formula & system & functional & remark & length of the H-O bond anchoring it to the surface prior to recoil [Å] & Bader charge on the kicked H atom before the kick [e] & average Bader charge on the bonded O neighbours prior to recoil [e] \\
\hline
amorphous Si2N2O terminated by 1.7 NH2, 3.4 OH and 3.4 NH per nm² & recoil ejection of H from the surface, H bonded to 1 surface O atom and 1.06 Å lower than the highest atom, initial velocity along the outward normal, 1.18 nm² supercell, T = 0 K & r²SCAN & a learned potential made the glass & 0.96 & 0.69 & -1.48 \\